Task: estimate the r2SCAN meta-GGA result for In2Mg5Sn in Immm.
Answer: bulk modulus 48 GPa

Task: estimate the r2SCAN meta-GGA result for Al3Au2Hf2IrTi in Amm2.
Answer: bulk modulus 158 GPa

Q: What does r2SCAN meta-GGA give for NiGaCr4S8 in F-43m?
A: The bulk modulus is 93 GPa.

Q: What does r2SCAN meta-GGA give for Ge2MnZr in Pbam?
A: The bulk modulus is 91 GPa.

Task: estimate the r2SCAN meta-GGA result for Gd3NbO7 in Cmcm.
Answer: bulk modulus 146 GPa

Q: What does r2SCAN+rVV10 give for Y6GeTe3Se2 in C2/m?
A: The bulk modulus is 72 GPa.

Q: What does r2SCAN meta-GGA give for Al5Ni6Zn in Cmmm?
A: The bulk modulus is 175 GPa.

Task: estimate the r2SCAN+rVV10 result for MgGa2Se4 in I-42m.
Answer: bulk modulus 44 GPa

Q: What does r2SCAN meta-GGA give for La3Rh2Si4Zn2 in Immm?
A: The bulk modulus is 104 GPa.

Task: estimate the r2SCAN meta-GGA result for AlInY3 in Cmcm.
Answer: bulk modulus 58 GPa

Q: What does r2SCAN meta-GGA give for CuPdSbS3 in P212121?
A: The bulk modulus is 55 GPa.

Q: What does r2SCAN meta-GGA give for AsNi2Si in Pbca?
A: The bulk modulus is 157 GPa.

Q: What does r2SCAN meta-GGA give for FeSiV6 in Pm-3?
A: The bulk modulus is 192 GPa.

Task: estimate the r2SCAN meta-GGA result for HgO7S2 in P2_1/c.
Answer: bulk modulus 22 GPa

Q: What does r2SCAN meta-GGA give for TeZr2 in C2/m?
A: The bulk modulus is 102 GPa.

Task: estimate the r2SCAN meta-GGA result for TlPt3O4 in Fm-3m.
Answer: bulk modulus 179 GPa

Task: estimate the r2SCAN meta-GGA result for AlCa2Pd2 in Immm.
Answer: bulk modulus 66 GPa

Q: What does r2SCAN meta-GGA give for IrRu3Sc2 in P6_3/mmc?
A: The bulk modulus is 214 GPa.

Q: What does r2SCAN meta-GGA give for S7Sc5 in C2/m?
A: The bulk modulus is 90 GPa.

Q: What does r2SCAN meta-GGA give for Al4Pd3Sr2Zn in P-4m2?
A: The bulk modulus is 80 GPa.

Q: What does r2SCAN meta-GGA give for Pt2ScSn in Cmcm?
A: The bulk modulus is 141 GPa.

Q: What does r2SCAN+rVV10 give for C16H11AgF2N3O2P in P-1?
A: The bulk modulus is 22 GPa.

Q: What does r2SCAN meta-GGA give for holmium oxychloride in P4/nmm?
A: The bulk modulus is 79 GPa.

Q: What does r2SCAN meta-GGA give for Ge6Lu4Ru7 in Im-3m?
A: The bulk modulus is 165 GPa.

Q: What does r2SCAN meta-GGA give for CuSbSe in Pmn21?
A: The bulk modulus is 73 GPa.

Task: estimate the r2SCAN+U result for CrO9Sr3Ta2 in P-3m1.
Answer: bulk modulus 186 GPa

Q: What does r2SCAN meta-GGA give for TlPd2Se3 in P-3m1?
A: The bulk modulus is 31 GPa.

Task: estimate the r2SCAN meta-GGA result for AgAl3Ti2 in R-3m.
Answer: bulk modulus 121 GPa

Q: What does r2SCAN meta-GGA give for Al3Ni2PtZr3 in P-62m?
A: The bulk modulus is 151 GPa.

Q: What does r2SCAN+U give for AgC2NiO6 in C2/c?
A: The bulk modulus is 107 GPa.

Q: What does r2SCAN+U give for BaSr2Fe2O6 in I4/mmm?
A: The bulk modulus is 116 GPa.

Q: What does r2SCAN meta-GGA give for VW8Mo4 in R-3m?
A: The bulk modulus is 296 GPa.